{"formula": "hafnium gallium nitride (Hf10Ga6N)", "sg": "#162", "xc": "r²SCAN", "interband part of Im ε(ω) at a photon energy of 3 eV": 13, "interband part of Im ε(ω) at a photon energy of 5 eV": 8.8}
{"formula": "LaMg6Ni6 intermetallic", "sg": "#71", "xc": "r²SCAN", "L*": 80, "a* coordinate in CIELAB color space": 5, "CIELAB b*": 7, "CIELAB chroma C*": 9}
{"formula": "CaMn(PO4)2", "sg": "P-3", "xc": "r2SCAN+U", "bulk modulus [GPa]": 71}
{"formula": "ZnPo", "sg": "#216", "xc": "r2SCAN+rVV10", "elastic tensor component C11 [GPa]": 61.3, "elastic tensor component C12 [GPa]": 36.3, "elastic tensor component C44 [GPa]": 27.0}